According to BEEF-vdW, tetragonal MnGaGe (P4/nmm) (uniaxial [100] strain of -2.4%) (remark: doubtful) has an energy relative to the unstrained structure of 2.896 meV/atom and a stress along the uniaxial loading direction (positive for tension) of -2.277 GPa. According to PET-OMat-S (machine-learned potential), cubic ScAgCuIn (F4̄3m) (+1% (001) biaxial strain) has an energy relative to the unstrained structure of 0.723 meV/atom and a mean in-plane stress (negative in compression) of 0.659 GPa. At the MACE-MPA-0 (machine-learned potential) level, beta-Si₃N₄ (uniaxial [112̄0] strain of -2.25%) shows an energy relative to the unstrained structure of 5.532 meV/atom and a stress along the uniaxial loading direction (positive for tension) of -7.333 GPa. According to DFT (r2SCAN), tetragonal Be₂Hg₂ZnS₅ (I4̄m2) (uniaxial [110] strain of -2.4%) has an energy relative to the unstrained structure of 2.019 meV/atom and a stress along the uniaxial loading direction (positive for tension) of -1.343 GPa. At the DFT (r2SCAN) level, tetragonal CdSiBi₂ (I4̄2d) (ε = +2% along [100], all other strain components zero) shows an energy relative to the unstrained structure of 2.463 meV/atom and a stress along the uniaxial loading direction (positive for tension) of 1.161 GPa. At the DFT (PBEsol) level, Bi2SiO5 (Cmc21) (-1.5% biaxial strain in the (100) plane, other dimensions held) shows an energy relative to the unstrained structure of 3.767 meV/atom and a mean in-plane stress (negative in compression) of -3.066 GPa. According to DFT-LDA, tetragonal Zn₂STe (P4̄m2) (uniaxial [001] strain of -0.8%) has an energy relative to the unstrained structure of 0.233 meV/atom and a stress along the uniaxial loading direction (positive for tension) of -0.401 GPa. At the r2SCAN+D3(BJ) level, trigonal W₃MoS₃Se₅ (P3m1) (+2% biaxial strain parallel to (0001), zero out-of-plane strain) shows an energy relative to the unstrained structure of 12.48 meV/atom and a mean in-plane stress (negative in compression) of 4.927 GPa. At the r2SCAN+D3(BJ)-ATM level, hexagonal Ca₂NI (P6₃/mmc) (+3% biaxial strain parallel to (101̄0), zero out-of-plane strain) shows an energy relative to the unstrained structure of 15.89 meV/atom and a mean in-plane stress (negative in compression) of 3.516 GPa. At the DFT (PBEsol) level, ferroelectric LiNbO₃ (+1% biaxial strain parallel to (0001), zero out-of-plane strain) shows an energy relative to the unstrained structure of 1.282 meV/atom and a mean in-plane stress (negative in compression) of 2.496 GPa. At the DFT-LDA level, gamma-GaSe (uniaxial [11̄00] strain of +1%) shows an energy relative to the unstrained structure of 0.614 meV/atom and a stress along the uniaxial loading direction (positive for tension) of 0.904 GPa. At the DFT (r2SCAN) level, chalcopyrite CuInS2 (I-42d) (-1% biaxial strain in the (100) plane) shows an energy relative to the unstrained structure of 1.001 meV/atom and a mean in-plane stress (negative in compression) of -0.761 GPa.